{"formula": "tetragonal Fe6Ge2N", "sg": "P4/mmm", "xc": "DFT (r2SCAN)", "width of the hyperbolic frequency range [eV]": 0.00, "interband ε2 averaged over 800–2500 nm": 41}
{"formula": "trigonal Ca2Au6Ge", "sg": "P-3m1", "xc": "DFT (r2SCAN)", "width of the hyperbolic frequency range [eV]": 0.00, "interband ε2 averaged over 800–2500 nm": 43}
{"formula": "tetragonal Y2Mg2Fe", "sg": "I4/mmm", "xc": "DFT (r2SCAN)", "width of the hyperbolic frequency range [eV]": 0.00, "interband ε2 averaged over 800–2500 nm": 34}
{"formula": "monoclinic Ba2Ag3In", "sg": "Cm", "xc": "DFT (r2SCAN)", "width of the hyperbolic frequency range [eV]": 0.00, "interband ε2 averaged over 800–2500 nm": 39}